| crystal | case | functional | remark | result |
|---|---|---|---|---|
| Lu-doped wurtzite AlN with Lu on 8.33% of cation sites | fully relaxed, one Al₄₄Lu₄N₄₈ SQS, lowest unconstrained polarization switching pathway found for 48 f.u. | DFT (LDA) | not checked against measurements | activation barrier for ferroelectric switching 78.4 meV per formula unit |
| a-InGaZnO₄ with OH coverage of 6.9 nm⁻² | O atom (bonded to C, and to Ga of the surface) of intact adsorbed CO2, at a coverage of 0.86/nm² | r2SCAN+rVV10 | one small patch, and a learned potential made the glass; the surface is metastable, as it has a lower form; at best metastable, as a reacted form is lower; a bond of the surface opens | r(O-C) 1.30 angstrom; O–Ga bond length to the surface 1.88 angstrom; vertical distance above the highest heavy atom of the adsorbate-free surface 0.5 angstrom |